Relaxed structures from a DFT study of these cases:
- an N vacancy with added H near the interface of Al2O3 on GaN(0001)
- an N vacancy near the interface of Al2O3 on GaN(0001)

They can include metastable forms and reference structures, such as a clean host or a free molecule. Learned potentials proposed many of the starting structures, and made any amorphous part.

A periodic cell (Al52Ga75H4N74O79, charge +3), relaxed in r2SCAN:
284
Lattice="11.4785 0 0 -0.4415 11.47 0 -0.3313 -0.3754 23.6772" pbc="T T T"
N 10.923 4.769 0.03
N 8.756 2.446 0.05
N 2.54 3.998 0.058
N 6.979 8.569 0.129
N 6.545 0.198 0.192
N 0.33 1.702 0.16
N 4.728 6.27 0.154
N 1.653 7.061 0.211
N 10.06 7.85 0.248
N 3.905 9.366 0.167
N 9.175 10.868 0.234
Ga 5.121 1.456 0.674
Ga 2.143 2.191 0.69
Ga 10.44 2.986 0.734
Ga 7.291 3.355 0.717
Ga 2.541 10.642 0.721
Ga 8.338 0.717 0.795
Ga 4.299 4.474 0.774
Ga 1.251 5.221 0.756
Ga 3.413 7.602 0.804
Ga 0.375 8.422 0.815
Ga 5.648 9.899 0.805
Ga 10.97 11.359 0.775
Ga 9.991 6.116 0.933
Ga 6.242 7.055 0.933
Ga 8.702 9.104 0.885
N 7.387 3.749 2.626
N 8.289 0.702 2.742
N 5.186 1.462 2.65
N 2.112 2.217 2.656
N 10.507 2.993 2.699
N 4.297 4.513 2.715
N 1.213 5.282 2.701
N 3.427 7.581 2.735
N 0.349 8.353 2.743
N 5.649 9.876 2.737
N 2.541 10.641 2.685
N 10.954 11.392 2.716
N 9.624 6.041 2.757
N 6.512 6.822 2.762
N 8.725 9.11 2.796
Ga 3.427 0.952 3.347
Ga 5.616 3.232 3.347
Ga 7.835 5.51 3.341
Ga 6.515 0.21 3.367
Ga 0.355 1.711 3.353
Ga 8.746 2.484 3.361
Ga 2.532 3.987 3.36
Ga 10.962 4.731 3.416
Ga 4.714 6.283 3.404
Ga 1.66 7.063 3.392
Ga 10.066 7.864 3.429
Ga 6.967 8.636 3.445
Ga 3.864 9.383 3.373
Ga 0.799 10.142 3.401
Ga 9.186 10.916 3.399
N 6.516 0.209 5.311
N 3.425 0.963 5.299
N 0.346 1.717 5.306
N 8.736 2.497 5.307
N 5.641 3.251 5.287
N 2.534 4.012 5.309
N 10.943 4.776 5.34
N 7.847 5.545 5.275
N 4.751 6.32 5.323
N 1.659 7.072 5.331
N 10.062 7.841 5.349
N 3.866 9.387 5.316
N 0.784 10.134 5.338
N 9.184 10.911 5.339
N 6.965 8.625 5.36
Ga 7.407 3.764 5.947
Ga 4.309 4.523 5.937
Ga 11.391 -0.057 6
Ga 8.285 0.708 5.969
Ga 5.186 1.471 5.961
Ga 2.101 2.226 5.975
Ga 10.508 2.984 5.98
Ga 1.227 5.292 5.997
Ga 9.608 6.053 5.969
Ga 6.531 6.825 5.953
Ga 3.424 7.606 5.966
Ga 0.35 8.357 6.004
Ga 8.747 9.132 5.998
Ga 5.624 9.906 5.982
Ga 2.542 10.659 5.987
N 8.288 0.705 7.919
N 5.176 1.483 7.91
N 2.096 2.234 7.931
N 10.518 2.989 7.929
N 7.412 3.776 7.887
N 4.316 4.546 7.871
N 9.606 6.06 7.906
N 6.543 6.851 7.885
N 3.425 7.62 7.906
N 0.348 8.36 7.95
N 8.764 9.134 7.934
N 5.625 9.922 7.925
N 2.528 10.666 7.935
N -0.078 -0.061 7.954
N 1.22 5.301 7.956
Ga 8.737 2.493 8.533
Ga 5.638 3.272 8.509
Ga 2.572 4.013 8.536
Ga 4.768 6.342 8.486
Ga 6.977 8.652 8.522
Ga 6.515 0.24 8.582
Ga 3.417 0.967 8.591
Ga 0.345 1.706 8.622
Ga 10.904 4.787 8.573
Ga 7.842 5.564 8.551
Ga 1.676 7.1 8.581
Ga 10.065 7.828 8.591
Ga 3.856 9.407 8.57
Ga 0.787 10.129 8.643
Ga 9.192 10.923 8.598
N 5.636 3.294 10.444
N 4.783 6.372 10.404
N 6.991 8.706 10.449
N 8.745 2.504 10.462
N 2.606 4.017 10.494
N 10.883 4.795 10.543
N 7.815 5.571 10.501
N 10.069 7.805 10.539
N 3.844 9.434 10.521
N 6.492 0.293 10.555
N 3.389 0.978 10.561
N 0.339 1.684 10.615
N 1.696 7.087 10.556
N 0.798 10.088 10.623
N 9.21 10.943 10.55
Ga 7.409 3.766 11.045
Ga 1.231 5.27 10.978
Ga 5.134 1.569 11.142
Ga 10.477 2.984 11.128
Ga 4.379 4.613 11.057
Ga 6.52 6.903 11.066
Ga 3.488 7.628 11.097
Ga 8.773 9.156 11.098
Ga 5.64 9.947 11.078
Ga 8.296 0.74 11.192
Ga 2.091 2.273 11.178
Ga -0.081 -0.129 11.334
Ga 9.535 6.065 11.258
Ga 0.336 8.293 11.257
Ga 2.531 10.677 11.265
H 8.395 0.816 12.741
O 1.206 5.076 12.807
O 6.614 7.403 12.827
O 7.351 3.37 12.87
O 4.798 4.837 12.897
O 3.871 7.515 12.898
O 9.075 9.042 12.93
O 5.374 9.962 12.908
O 4.721 2.079 12.959
O 1.851 2.457 13.084
O 10.444 3.009 13.05
O 9.022 6.174 13.086
O 0.248 7.967 13.168
O -0.271 10.861 13.164
O 2.587 11.02 13.193
Al 5.691 3.435 13.721
Al 8.172 7.713 13.663
Al 0.553 3.652 13.76
Al 5.331 8.312 13.816
Al 8.789 2.807 13.86
Al 3.978 6.069 13.929
Al 0.852 6.45 13.874
Al 4.194 10.742 13.963
Al 3.293 2.228 14.099
Al 10.54 9.294 14.084
Al 1.467 -0.134 14.396
O -0.327 5.366 14.68
Al 9.355 5.728 14.848
O 2.392 6.249 14.791
O 8.64 1.336 14.923
O 4.106 3.606 14.936
O 6.953 8.602 14.876
O 5.341 0.511 15.019
O 5.098 6.807 15.041
O 4.244 9.33 14.999
O 9.018 3.982 15.116
O 9.629 7.644 15.059
O 6.627 2.939 15.2
O 0.722 9.803 15.289
O 9.397 10.221 15.311
O 0.215 0.919 15.401
O 2.771 1.013 15.361
O 1.095 3.48 15.469
Al 6.929 1.147 15.622
O 7.544 5.898 15.593
Al 10.013 0.448 15.704
Al 7.899 9.608 16.019
Al 6.508 7.255 16.11
Al 7.5 4.18 16.201
Al -0.068 4.736 16.388
Al 4.406 0.852 16.573
Al 1.019 2.02 16.559
Al 4.301 3.945 16.647
Al 2.34 6.406 16.559
O 7.119 11.058 16.615
Al 4.022 9.08 16.685
O 9.787 5.741 16.836
Al 9.652 7.537 16.93
O 2.49 8.156 16.875
Al 1.005 9.218 16.908
O 0.767 6.069 17.092
O 7.977 8.178 17.086
O 6.078 1.436 17.24
O 5.906 4.494 17.219
O 3.763 2.399 17.332
O 5.312 7.999 17.343
O 9.866 0.852 17.409
O 3.31 5.213 17.434
O 10.841 8.784 17.401
O 3.913 10.714 17.439
O -0.229 3.25 17.47
O 8.496 3.745 17.7
Al 9.625 2.466 18.037
Al 7.124 0.437 18.168
O 1.484 1.399 18.194
Al 9.149 5.318 18.501
O 1.606 9.872 18.507
O 9.718 7.123 18.941
Al 5.859 4.633 18.968
Al 3.371 2.341 19.061
Al 5.095 7.644 19.057
Al 10.286 9.209 19.063
Al 1.533 -0.037 19.25
O 8.233 1.371 19.204
O 8.668 10.075 19.157
O 5.896 10.731 19.239
O 2.136 3.664 19.334
Al 2.953 5.294 19.35
Al 4.087 10.615 19.346
O -0.591 10.893 19.34
Al 9.866 0.387 19.385
Al 0.321 3.333 19.359
O 10.715 4.843 19.419
O 7.495 5.246 19.43
O 3.767 8.769 19.43
O 4.696 5.977 19.454
O 1.734 6.604 19.494
O 3.444 0.603 19.605
O 10.495 2.147 19.596
Al 1.953 8.405 19.635
O 4.868 3.32 19.676
Al -0.146 6.574 19.708
Al 7.14 9.628 19.796
O 6.545 8.016 19.929
O 0.129 8.417 20.024
O 1.606 -0.279 21.139
Al 8.326 1.967 21.091
Al 7.633 5.11 21.168
O 9.381 0.496 21.266
O 0.544 3.557 21.301
O 3.119 5.079 21.303
O 3.99 10.596 21.321
O 6.64 1.972 21.361
O 8.874 3.834 21.402
O 3.428 2.288 21.502
Al 5.255 2.95 21.546
O 10.774 6.252 21.481
O 2.034 8.637 21.459
Al 3.197 0.446 21.647
O 7.314 9.664 21.577
O 5.956 4.774 21.672
O 4.853 7.625 21.748
O 10.035 9.18 21.689
Al 0.472 9.579 21.709
Al 2.239 3.625 21.842
Al 10.567 4.457 21.766
O 8.003 6.741 21.816
Al 6.649 8.017 21.848
Al 4.539 5.875 21.945
Al 3.665 8.983 21.98
Al 9.649 7.453 22.082
Al 8.81 10.442 22.082
H 6.236 -0.178 22.845
H -0.033 1.302 22.815
H 1.325 6.726 22.866
N 3.089 0.522 23.626
N 5.232 2.876 23.645
N 0.463 9.736 23.674

A periodic cell (Al52Ga75H4N74O79, charge +1), relaxed in r2SCAN:
284
Lattice="11.4785 0 0 -0.4415 11.47 0 -0.3313 -0.3754 23.6772" pbc="T T T"
N 0.782 10.095 0.029
N 8.705 2.522 0.104
N 2.51 4.023 0.086
N 10.88 4.824 0.097
N 6.536 0.177 0.221
N 0.319 1.709 0.181
N 4.788 6.267 0.193
N 1.685 7.071 0.242
N 6.97 8.515 0.161
N 3.904 9.369 0.18
N 10.01 7.825 0.307
N 9.137 10.908 0.292
Ga 5.163 1.504 0.668
Ga 2.149 2.205 0.698
Ga 7.343 3.807 0.737
Ga 2.541 10.638 0.735
Ga 8.285 0.764 0.847
Ga 10.461 3.035 0.759
Ga 4.297 4.481 0.765
Ga 1.186 5.26 0.784
Ga 3.488 7.58 0.82
Ga 0.333 8.362 0.829
Ga 5.666 9.826 0.823
Ga 10.958 11.353 0.79
Ga 9.506 6.014 0.859
Ga 6.595 6.719 0.851
Ga 8.674 9.102 0.902
N 5.181 1.463 2.656
N 2.105 2.217 2.666
N 10.493 2.992 2.71
N 7.388 3.754 2.709
N 4.297 4.507 2.721
N 1.21 5.28 2.728
N 2.536 10.638 2.699
N 10.948 11.393 2.731
N 8.28 0.718 2.771
N 9.6 6.033 2.791
N 6.522 6.806 2.786
N 3.43 7.577 2.753
N 0.344 8.347 2.761
N 8.714 9.111 2.816
N 5.645 9.871 2.756
Ga 3.426 0.952 3.336
Ga 5.623 3.23 3.346
Ga 6.5 0.205 3.364
Ga 0.347 1.715 3.351
Ga 8.727 2.501 3.38
Ga 2.533 3.993 3.354
Ga 10.938 4.761 3.395
Ga 7.832 5.519 3.41
Ga 4.744 6.288 3.376
Ga 1.662 7.059 3.387
Ga 10.054 7.83 3.402
Ga 6.95 8.597 3.425
Ga 3.863 9.374 3.368
Ga 0.791 10.131 3.394
Ga 9.174 10.909 3.395
N 6.512 0.201 5.312
N 3.42 0.954 5.296
N 0.342 1.712 5.309
N 8.736 2.488 5.33
N 5.636 3.241 5.301
N 2.533 4.002 5.313
N 10.939 4.765 5.342
N 7.843 5.534 5.342
N 4.75 6.307 5.321
N 1.657 7.059 5.334
N 10.058 7.829 5.345
N 3.862 9.375 5.318
N 0.78 10.125 5.337
N 9.179 10.902 5.341
N 6.961 8.611 5.358
Ga 5.18 1.463 5.95
Ga 4.306 4.516 5.928
Ga 3.423 7.587 5.949
Ga 11.386 -0.065 5.984
Ga 8.282 0.697 5.961
Ga 2.098 2.219 5.964
Ga 10.507 2.98 5.979
Ga 7.4 3.751 5.96
Ga 1.221 5.279 5.986
Ga 9.612 6.044 5.971
Ga 6.521 6.817 5.957
Ga 0.342 8.341 5.984
Ga 8.743 9.115 5.977
Ga 5.626 9.891 5.961
Ga 2.539 10.648 5.968
N -0.078 -0.074 7.94
N 8.286 0.686 7.913
N 5.171 1.469 7.9
N 2.093 2.22 7.927
N 10.518 2.973 7.937
N 7.41 3.756 7.905
N 4.311 4.53 7.871
N 9.609 6.042 7.914
N 6.537 6.836 7.895
N 3.422 7.596 7.895
N 0.346 8.335 7.935
N 8.764 9.114 7.923
N 5.627 9.903 7.906
N 2.53 10.65 7.919
N 1.217 5.28 7.955
Ga 8.737 2.468 8.53
Ga 5.631 3.255 8.499
Ga 2.569 3.998 8.533
Ga 7.843 5.551 8.544
Ga 4.764 6.323 8.481
Ga 6.976 8.638 8.509
Ga 3.86 9.382 8.535
Ga 6.508 0.218 8.555
Ga 3.415 0.952 8.572
Ga 0.346 1.688 8.616
Ga 10.905 4.771 8.574
Ga 1.675 7.077 8.568
Ga 10.065 7.81 8.578
Ga 0.785 10.106 8.603
Ga 9.192 10.902 8.573
N 5.632 3.274 10.435
N 4.782 6.346 10.402
N 6.991 8.688 10.438
N 6.479 0.265 10.515
N 3.389 0.957 10.541
N 8.743 2.47 10.464
N 2.605 3.995 10.497
N 10.88 4.772 10.548
N 7.817 5.556 10.499
N 1.699 7.054 10.548
N 10.071 7.78 10.527
N 3.853 9.396 10.476
N 9.216 10.916 10.521
N 0.343 1.66 10.617
N 0.8 10.051 10.567
Ga 7.408 3.747 11.017
Ga 1.228 5.242 10.991
Ga 5.139 1.541 11.116
Ga 10.476 2.958 11.121
Ga 4.38 4.59 11.058
Ga 6.516 6.888 11.055
Ga 3.488 7.606 11.083
Ga 8.775 9.134 11.077
Ga 5.633 9.928 11.063
Ga 8.283 0.694 11.171
Ga 2.097 2.248 11.18
Ga 0.341 8.268 11.229
Ga 2.538 10.629 11.189
Ga -0.071 -0.173 11.295
Ga 9.534 6.049 11.264
H 8.297 0.656 12.706
O 7.354 3.389 12.844
O 1.19 5.032 12.822
O 6.596 7.398 12.816
O 4.748 2.057 12.933
O 4.809 4.826 12.901
O 3.87 7.512 12.885
O 9.081 9.004 12.904
O 5.344 9.958 12.882
O 10.432 3.01 13.042
O 1.883 2.453 13.094
O 9.009 6.163 13.098
O 0.254 7.915 13.132
O -0.236 10.763 13.096
O 2.59 10.882 13.069
Al 8.156 7.702 13.642
Al 5.706 3.418 13.716
Al 0.542 3.601 13.778
Al 5.321 8.342 13.804
Al 8.776 2.893 13.855
Al 4.009 6.079 13.92
Al 0.865 6.421 13.878
Al 10.579 9.231 14.046
Al 4.175 10.787 13.958
Al 3.333 2.179 14.079
Al 1.144 11.206 14.303
O 8.695 1.33 14.738
O -0.336 5.41 14.698
O 2.422 6.219 14.775
O 6.977 8.615 14.85
O 5.543 0.46 14.941
O 4.129 3.558 14.927
Al 9.361 5.763 14.88
O 5.109 6.839 15.039
O 4.242 9.355 14.99
O 3.096 0.752 15.149
O 9.027 4.019 15.139
O 9.631 7.669 15.07
O 0.449 0.857 15.174
O 6.695 2.952 15.173
O 0.76 9.696 15.232
O 9.479 10.251 15.213
Al 10.177 0.503 15.365
O 0.888 3.412 15.519
Al 7.048 1.14 15.551
O 7.542 5.922 15.627
Al 8.003 9.613 15.935
Al 6.524 7.301 16.115
Al 7.502 4.194 16.235
Al -0.076 4.8 16.424
Al 4.51 0.819 16.476
Al 2.365 6.421 16.542
O 7.265 11.068 16.528
Al 4.299 3.912 16.646
Al 0.565 1.988 16.664
Al 4.042 9.098 16.68
O 10.326 1.334 16.897
O 9.778 5.769 16.873
O 2.528 8.167 16.876
Al 1.005 9.188 16.888
O 0.752 6.206 17.007
Al 9.67 7.56 16.979
O 8.007 8.241 17.075
O 6.151 1.405 17.16
O 5.896 4.475 17.23
O 3.811 2.334 17.257
O 5.333 8.025 17.345
O 3.259 5.165 17.41
O 10.816 8.865 17.407
O 3.957 10.727 17.432
O -0.203 3.478 17.663
O 8.499 3.76 17.726
Al 7.158 0.346 18.052
O 1.514 1.409 18.131
Al 9.611 2.442 18.051
Al 9.127 5.325 18.538
O 1.569 9.885 18.488
O 8.484 1.172 18.764
Al 3.224 2.303 18.915
O 9.721 7.176 18.938
Al 5.828 4.625 18.995
Al 5.078 7.665 19.062
Al 10.273 9.293 19.074
Al 1.512 -0.011 19.23
O 5.903 10.764 19.224
Al 4.08 10.649 19.342
O -0.646 11.01 19.301
O 2.092 3.67 19.369
Al 2.929 5.294 19.373
O 4.658 5.996 19.392
O 3.747 8.801 19.41
O 8.677 10.086 19.363
Al 0.256 3.452 19.458
O 7.48 5.253 19.454
O 1.683 6.627 19.497
O 3.393 0.613 19.603
O 10.531 2.154 19.616
O 4.784 3.316 19.642
O 10.615 4.922 19.587
Al 1.936 8.436 19.643
Al 9.831 0.473 19.702
Al -0.197 6.651 19.794
Al 7.102 9.661 19.867
O 6.509 8.054 19.953
O 0.1 8.502 20.059
O 1.568 -0.267 21.142
Al 7.604 5.158 21.205
O 6.695 2.079 21.302
O 3.101 5.11 21.313
O 3.974 10.618 21.313
O 9.257 0.613 21.433
O 0.522 3.643 21.359
Al 5.229 2.968 21.512
O 2.027 8.661 21.462
O 3.419 2.299 21.565
O 8.858 3.928 21.579
O 5.902 4.805 21.595
O 10.795 6.365 21.566
O 7.231 9.712 21.645
Al 3.17 0.467 21.665
O 4.819 7.635 21.744
O 7.998 6.812 21.767
O 10.003 9.244 21.759
Al 0.46 9.591 21.754
Al 8.295 2.142 21.888
Al 2.235 3.647 21.875
Al 10.563 4.569 21.861
Al 6.616 8.032 21.902
Al 4.514 5.889 22.008
Al 3.654 9.004 22.002
Al 9.613 7.514 22.161
Al 8.739 10.462 22.154
H -0.027 1.313 22.836
H 6.233 -0.227 22.877
H 1.348 6.733 22.899
N 3.094 0.527 23.646
N 5.277 2.911 23.654

A periodic cell (Al52Ga75H4N74O79, charge +1), relaxed in HSE06:
284
Lattice="11.4785 0 0 -0.4415 11.47 0 -0.3313 -0.3754 23.6772" pbc="T T T"
N 0.781 10.095 0.033
N 8.706 2.521 0.11
N 2.511 4.022 0.085
N 10.881 4.822 0.099
N 6.535 0.178 0.227
N 0.318 1.709 0.189
N 4.786 6.269 0.194
N 1.682 7.072 0.248
N 6.968 8.518 0.164
N 3.902 9.369 0.178
N 10.009 7.824 0.307
N 9.138 10.907 0.289
Ga 5.161 1.504 0.669
Ga 2.148 2.206 0.7
Ga 7.342 3.8 0.74
Ga 2.541 10.638 0.734
Ga 8.286 0.761 0.849
Ga 10.461 3.035 0.764
Ga 4.296 4.483 0.765
Ga 1.187 5.259 0.784
Ga 3.484 7.581 0.821
Ga 0.332 8.363 0.832
Ga 5.664 9.827 0.824
Ga 10.957 11.353 0.793
Ga 9.514 6.015 0.86
Ga 6.588 6.727 0.852
Ga 8.674 9.102 0.9
N 5.18 1.464 2.659
N 2.104 2.218 2.668
N 10.492 2.994 2.714
N 7.387 3.754 2.71
N 4.296 4.508 2.722
N 1.21 5.28 2.729
N 2.535 10.639 2.699
N 10.946 11.393 2.734
N 8.28 0.718 2.772
N 9.6 6.034 2.791
N 6.52 6.808 2.786
N 3.429 7.579 2.754
N 0.342 8.348 2.763
N 8.713 9.112 2.815
N 5.643 9.872 2.757
Ga 3.425 0.953 3.337
Ga 5.621 3.232 3.347
Ga 6.5 0.206 3.364
Ga 0.346 1.716 3.353
Ga 8.726 2.501 3.382
Ga 2.533 3.994 3.355
Ga 10.938 4.763 3.397
Ga 7.832 5.521 3.406
Ga 4.743 6.289 3.377
Ga 1.661 7.06 3.388
Ga 10.053 7.832 3.403
Ga 6.949 8.599 3.425
Ga 3.861 9.375 3.369
Ga 0.79 10.132 3.395
Ga 9.173 10.909 3.397
N 6.511 0.203 5.313
N 3.419 0.956 5.297
N 0.341 1.713 5.309
N 8.735 2.489 5.331
N 5.634 3.242 5.301
N 2.532 4.003 5.314
N 10.938 4.767 5.343
N 7.842 5.536 5.339
N 4.749 6.309 5.322
N 1.657 7.061 5.334
N 10.057 7.83 5.345
N 3.861 9.377 5.319
N 0.779 10.126 5.338
N 9.178 10.904 5.341
N 6.96 8.612 5.358
Ga 5.179 1.465 5.95
Ga 4.304 4.518 5.928
Ga 3.422 7.589 5.95
Ga 11.386 -0.063 5.984
Ga 8.281 0.699 5.961
Ga 2.097 2.221 5.965
Ga 10.506 2.982 5.978
Ga 7.399 3.754 5.958
Ga 1.22 5.28 5.986
Ga 9.61 6.045 5.97
Ga 6.52 6.819 5.957
Ga 0.341 8.343 5.983
Ga 8.741 9.116 5.977
Ga 5.625 9.893 5.96
Ga 2.538 10.649 5.968
N -0.079 -0.071 7.94
N 8.285 0.689 7.913
N 5.17 1.471 7.9
N 2.092 2.222 7.927
N 10.517 2.975 7.936
N 7.408 3.76 7.903
N 4.309 4.532 7.871
N 9.608 6.044 7.913
N 6.535 6.839 7.894
N 3.422 7.597 7.896
N 0.346 8.336 7.934
N 8.762 9.116 7.922
N 5.626 9.905 7.905
N 2.529 10.652 7.919
N 1.216 5.282 7.955
Ga 8.735 2.473 8.525
Ga 5.63 3.258 8.497
Ga 2.567 4 8.534
Ga 7.841 5.554 8.543
Ga 4.764 6.325 8.482
Ga 6.975 8.641 8.508
Ga 3.859 9.385 8.533
Ga 6.507 0.22 8.553
Ga 3.413 0.954 8.57
Ga 0.345 1.691 8.615
Ga 10.903 4.774 8.573
Ga 1.674 7.079 8.567
Ga 10.064 7.812 8.575
Ga 0.784 10.108 8.601
Ga 9.191 10.904 8.572
N 5.63 3.278 10.433
N 4.782 6.346 10.403
N 6.99 8.694 10.437
N 6.478 0.268 10.513
N 3.388 0.96 10.539
N 8.742 2.478 10.457
N 2.603 3.998 10.498
N 10.878 4.776 10.545
N 7.814 5.559 10.498
N 1.698 7.054 10.547
N 10.07 7.783 10.524
N 3.852 9.398 10.473
N 9.216 10.918 10.52
N 0.342 1.663 10.617
N 0.799 10.052 10.566
Ga 7.405 3.749 11.016
Ga 1.225 5.243 10.992
Ga 5.138 1.543 11.11
Ga 10.472 2.962 11.12
Ga 4.378 4.591 11.061
Ga 6.517 6.895 11.054
Ga 3.489 7.608 11.078
Ga 8.775 9.137 11.075
Ga 5.63 9.931 11.064
Ga 8.283 0.703 11.16
Ga 2.096 2.25 11.18
Ga 0.34 8.267 11.227
Ga 2.538 10.632 11.186
Ga -0.07 -0.172 11.291
Ga 9.531 6.053 11.259
H 8.308 0.69 12.701
O 7.348 3.389 12.841
O 1.176 5.029 12.822
O 6.6 7.409 12.813
O 4.751 2.051 12.927
O 4.796 4.819 12.91
O 3.878 7.516 12.879
O 9.086 9.004 12.901
O 5.334 9.963 12.882
O 10.428 3.012 13.04
O 1.89 2.454 13.096
O 9.008 6.172 13.096
O 0.257 7.911 13.13
O -0.232 10.762 13.094
O 2.587 10.882 13.066
Al 8.159 7.707 13.641
Al 5.703 3.409 13.72
Al 0.538 3.595 13.775
Al 5.324 8.35 13.802
Al 8.767 2.894 13.857
Al 4.017 6.092 13.916
Al 0.864 6.418 13.88
Al 10.583 9.232 14.042
Al 4.166 10.79 13.965
Al 3.342 2.162 14.075
Al 1.142 11.196 14.304
O 8.702 1.329 14.737
O -0.34 5.419 14.7
O 2.428 6.216 14.768
O 6.983 8.619 14.847
O 5.548 0.46 14.94
O 4.144 3.527 14.935
Al 9.358 5.769 14.878
O 5.115 6.851 15.033
O 4.244 9.358 14.992
O 3.109 0.733 15.142
O 9.023 4.027 15.132
O 9.622 7.672 15.071
O 0.457 0.85 15.182
O 6.71 2.949 15.169
O 0.756 9.687 15.232
O 9.487 10.253 15.207
Al 10.183 0.503 15.366
Al 7.055 1.136 15.548
O 0.866 3.408 15.516
O 7.541 5.925 15.639
Al 8.015 9.61 15.927
Al 6.528 7.31 16.11
Al 7.508 4.196 16.235
Al -0.082 4.799 16.42
Al 4.521 0.81 16.475
Al 2.37 6.41 16.537
O 7.278 11.066 16.52
Al 0.563 1.988 16.668
Al 4.307 3.895 16.652
Al 4.042 9.092 16.679
O 10.33 1.337 16.894
O 9.779 5.767 16.872
O 2.528 8.159 16.87
Al 1.002 9.172 16.885
O 0.759 6.196 16.999
Al 9.663 7.555 16.981
O 8.006 8.247 17.072
O 6.16 1.392 17.154
O 5.9 4.459 17.235
O 3.817 2.318 17.264
O 5.333 8.021 17.346
O 3.265 5.154 17.406
O 10.814 8.855 17.409
O 3.961 10.72 17.433
O -0.2 3.479 17.666
O 8.507 3.76 17.724
Al 7.168 0.334 18.043
Al 9.616 2.44 18.05
O 1.513 1.412 18.138
Al 9.132 5.318 18.539
O 1.562 9.876 18.483
O 8.491 1.164 18.757
Al 3.222 2.299 18.919
O 9.721 7.162 18.933
Al 5.827 4.623 18.997
Al 5.076 7.666 19.063
Al 10.282 9.298 19.073
Al 1.516 -0.016 19.228
O 5.909 10.759 19.219
Al 4.082 10.645 19.34
O -0.645 11.012 19.304
O 2.094 3.667 19.376
Al 2.932 5.29 19.373
O 4.657 5.997 19.388
O 3.744 8.799 19.41
O 8.685 10.082 19.377
Al 0.256 3.449 19.459
O 7.482 5.241 19.458
O 1.681 6.624 19.496
O 3.39 0.606 19.602
O 10.528 2.154 19.615
O 4.781 3.319 19.646
O 10.617 4.918 19.591
Al 1.932 8.433 19.643
Al 9.832 0.474 19.703
Al -0.201 6.646 19.793
Al 7.106 9.66 19.87
O 6.502 8.059 19.958
O 0.096 8.496 20.06
O 1.57 -0.273 21.14
Al 7.604 5.155 21.208
O 6.697 2.094 21.31
O 3.106 5.107 21.313
O 3.971 10.616 21.31
O 9.252 0.614 21.434
O 0.523 3.643 21.36
Al 5.228 2.974 21.516
O 2.024 8.659 21.46
O 3.421 2.294 21.564
O 8.859 3.929 21.588
O 5.901 4.808 21.598
O 10.788 6.363 21.564
O 7.235 9.708 21.646
Al 3.169 0.462 21.663
O 4.817 7.634 21.747
O 7.995 6.812 21.768
O 10.008 9.243 21.764
Al 0.462 9.591 21.757
Al 8.293 2.145 21.896
Al 2.238 3.645 21.871
Al 10.563 4.568 21.86
Al 6.614 8.032 21.904
Al 4.515 5.889 22.01
Al 3.65 9.004 21.998
Al 9.611 7.514 22.161
Al 8.743 10.46 22.15
H -0.03 1.316 22.847
H 6.233 -0.228 22.885
H 1.343 6.734 22.908
N 3.093 0.528 23.648
N 5.276 2.912 23.661
